We ran PET-MAD-S 1.6 (machine-learned potential) on C1 Ge2 Si2 Sn1 (space group Imm2) and found that its atomic volume is 19 Å3/atom.

When Hf1 N4 Nb3 (100) (space group Imm2) (7.5 Å film) is calculated with GGA-PBE, the E_surf is 2.5 J m-2.

We ran r2SCAN meta-GGA on O at the N position (site 3 of 4) in N4 Nb1 Zr3 (space group I4/mmm) (6.25% O) and found that its N(E) within ~0.4 eV of EF is 0.375 states/eV per atom.

When the (11-20) surface of BaMg2P2 (space group P-3m1) (11.0 Å film) is calculated with PBE0@PBE, the conduction band minimum below the vacuum level is 2.2 eV.

We ran AM05 on the (10-10) surface of Zr2BC (space group R-3m) (3.9 Å film) and found that its E_vac − EF is 3.2 eV.

We ran WC on Nb1 Si2 Ti1 (010) (space group Cmmm) (9.0 Å film) and found that its N(E) within ~0.2 eV of EF is 0.676 states/eV per atom.

We ran PET-MAD-S 1.6 (machine-learned potential) on Br5 Cl1 Hf1 Zr1 (space group Cm) (remark: doubtful: it includes the strain energy of another functional's geometry) and found that its formation energy from the elements is -1.7 eV per atom.

When Al3 As1 Ga1 P3 (space group Cm) is calculated with GFN1-xTB (tight binding), the atomic volume is 22 Å3/atom.

Measurements on TiO2 (phase not stated) find an electron affinity of 4.1 eV (from conduction band minimum versus vacuum). We ran LDA+U on baddeleyite-type TiO₂ (001) (space group P2₁/c) (4.9 Å film) (remark: doubtful: the cells may differ in a second way, such as a distortion that only some of them made, so their differences needn't come from the stated change) and found that its conduction band minimum below the vacuum level is 4.6 eV.

When the (100) surface of AgCuAs2S2 (space group Pmn21) (3.9 Å film) is calculated with GGA-PBE, the E_surf is 0.3 J m-2.

We ran GGA-PBE on Co1 Ge1 Ni1 Si1 (110) (space group Pmm2) (6.8 Å film) and found that its E_surf is 1.0 J m-2.

We ran GGA-PBE on the (010) surface of InSe (space group Pnnm) (11.1 Å film) and found that its E_surf is 0.5 J m-2.

We ran GGA-PBE on vanadium at the Si position in B2 SiRu (1 in 16) and found that its electron spin polarization in an energy window around EF is 33.65 %.

We ran HSE06@PBE on Ge at the Si position (site 1 of 2) in Na1 Si1 (space group C2/c) (1 in 16) and found that its calculated E_LUMO − E_HOMO is 1.658 eV.

When a free-standing 2D crystal of Hf1 Nb1 Se4 (space group P2/m) (1 layer) is calculated with PBE+D3(BJ), the formation energy from the elements is -0.9 eV per atom.

We ran GGA-PBEsol on CsRbAl2As2O7 (space group Imm2) and found that its Cs₂Al₂As₂O₇–Rb₂Al₂As₂O₇ mixing energy (Imm2 endmembers as reference) is -0.539 meV atom⁻¹.